We ran DFT (PBEsol) on the band of the rock of CH3 bonded to C (mixed with the C-C stretch of CH3 bonded to C; the 2nd highest in wavenumber of 3 such; 5 modes per cell) at the reacting site after the step O-H* + Mo(NtBu)2(NMe2)2 → O-Mo(NtBu)2(NMe2)* + HNMe2 on α-cristobalite SiO2(101) with 4.9 single silanols per nm² (1.6 nm² cell) (remark: not checked against measurements; the product may have lower forms) and found that its infrared band strength per cell for out-of-plane polarisation is 14 km/mol.